{"compound": "Ge vacancy near the pseudomorphic Si0.5Ge0.5/Si(001) interface", "system": "4.9 angstroms inside the Si0.5Ge0.5 from interface 1, at a site with 2 Ge and 2 Si bonds", "method": "DFT-r2SCAN", "remark": "one site in one model; shallow levels aren't counted", "stable charge with the Fermi level at the VBM of Si0.5Ge0.5 [e]": 0.00, "stable charge with the Fermi level at the CBM of Si0.5Ge0.5 [e]": -2}